Computed values

TaW7 (space group P4/mmm), Pb substituting for Ta, 1 in 4
functional: HSE
substitution energy: 3.94 eV

MgAgCl3 (space group P-31m), Al substituting for Mg, 1 in 6
functional: OFR2
remark: doubtful: it includes the strain energy of another functional's geometry
substitution energy: 2.95 eV

Cu$_{3}$AsS$_{4}$ (space group #121), lead on the copper site (site 1 of 2), 1 out of 15
functional: MACE-MPA-0 (machine-learned potential)
substitution energy: 0.69 eV

InGa2P2Sb (space group Imm2), Se substituting for P (next to 4 Ga), 1 in 10
functional: GGA-PBEsol
substitution energy: 0.19 eV

In$_{3}$Ga$_{2}$AlAs$_{6}$ (space group #6), lead on the aluminum site, 1 out of 4
functional: SevenNet-l3i5+D3(BJ) (machine-learned potential)
substitution energy: 1.30 eV

La$_{5}$In$_{3}$O (space group #69), germanium on the indium site (9-fold site), 1 out of 12
functional: GGA-PBEsol
substitution energy: -0.74 eV

Nb$_{2}$C (space group #164), yttrium on the niobium site, 1 out of 18
functional: MACE-MPA-0 (machine-learned potential)
substitution energy: 1.34 eV

Ba$_{2}$Au$_{4}$Ga$_{3}$Sb (space group #21), lanthanum on the barium site, 1 out of 6
functional: HSE
substitution energy: -0.36 eV

Be2SSe (space group P-4m2), P substituting for S, 1 in 16
functional: HSE
substitution energy: 3.14 eV

ScInGa$_{2}$N$_{4}$ (space group #12), silicon on the gallium site, 1 out of 8
functional: vdW-DF-C09
remark: doubtful: it includes the strain energy of another functional's geometry
substitution energy: 0.11 eV

In4NPAs2 (space group Pm), Sb substituting for P, 1 in 4
functional: MACE-MPA-0 (machine-learned potential)
substitution energy: 0.74 eV

Al$_{2}$SnWO$_{8}$ (space group #8), antimony on the tin site, 1 out of 4
functional: optB88-vdW
remark: doubtful: it includes the strain energy of another functional's geometry
substitution energy: 1.26 eV

LiLa$_{2}$FeO$_{6}$ (space group #148), lutetium on the lanthanum site, 1 out of 8
functional: MS0
remark: not the ground state; doubtful: it includes the strain energy of another functional's geometry
substitution energy: 0.91 eV

TaSn$_{3}$S$_{4}$Se$_{4}$ (space group #10), bromine on the selenium site (next to 3 Sn), 1 out of 8
functional: r²SCAN+D3(BJ)
substitution energy: -0.27 eV

BaCoGa$_{6}$ (space group #123), copper on the cobalt site, 1 out of 4
functional: SevenNet-l3i5 (machine-learned potential)
substitution energy: -0.06 eV

CaMo6Se8 (space group R-3), Te substituting for Se (next to 1 Ca and 3 Mo), 1 in 16
functional: BLYP
remark: doubtful: it includes the strain energy of another functional's geometry
substitution energy: 1.08 eV

CdZn3S4 (space group P-4m2), Ga substituting for Zn (site 1 of 2), 1 in 12
functional: r²SCAN+D3(BJ)-ATM
remark: doubtful: it includes the strain energy of another functional's geometry
substitution energy: 1.71 eV

cubic Laves phase YbIr$_{2}$, lutetium on the ytterbium site, 1 out of 8
functional: r²SCAN
substitution energy: -0.60 eV

K$_{2}$Sc$_{2}$Bi$_{2}$Se (space group #139), chlorine on the selenium site, 1 out of 5
functional: TM
remark: doubtful: it includes the strain energy of another functional's geometry
substitution energy: -0.02 eV

Sb$_{2}$Se$_{2}$Te (space group #160), iridium on the antimony site (next to 6 Se), 1 out of 14
functional: rVV10
substitution energy: 0.77 eV

A15 V$_{3}$Pt, tantalum on the vanadium site, 1 out of 24
functional: OFR2
remark: doubtful: it includes the strain energy of another functional's geometry
substitution energy: 0.22 eV

ordered TiBr$_{0.5}$I$_{2.5}$ (space group #38), sulfur on the iodine site (site 2 of 3), 1 out of 20
functional: rVV10
substitution energy: -0.23 eV

HfPtNiZn (space group #119), zirconium on the hafnium site, 1 out of 8
functional: HSE
substitution energy: 0.06 eV

Ga$_{2}$Se$_{2}$Te (space group #109), bismuth on the tellurium site, 1 out of 6
functional: GGA-PBEsol
substitution energy: 1.19 eV

Y5Ge3 (space group P63/mcm), Cd substituting for Ge, 1 in 12
functional: HSE
substitution energy: 2.17 eV

PdTeI (space group P42/mmc), Br substituting for Te, 1 in 8
functional: optB86b-vdW
remark: doubtful: it includes the strain energy of another functional's geometry
substitution energy: -0.07 eV

chalcopyrite ZnSiP2 (space group I-42d), Mn substituting for Si, 1 in 10
functional: r²SCAN+rVV10
substitution energy: 1.27 eV

HHgOF (space group #19), bromine on the oxygen site, 1 out of 8
functional: r²SCAN+rVV10
substitution energy: 1.58 eV

Pt$_{7}$Cu (space group #225), cadmium on the copper site, 1 out of 4
functional: r²SCAN+SOC
substitution energy: -0.53 eV

Pt$_{3}$Al (space group #127), rhodium on the platinum site (site 3 of 3), 1 out of 24
functional: DFT-LDA
remark: doubtful: it includes the strain energy of another functional's geometry
substitution energy: 0.30 eV

SrAgSi (space group #119), gold on the silver site, 1 out of 10
functional: GGA-PBEsol
substitution energy: -0.85 eV

cubic ScN, yttrium on the scandium site, 1 out of 27
functional: HSE
substitution energy: 1.10 eV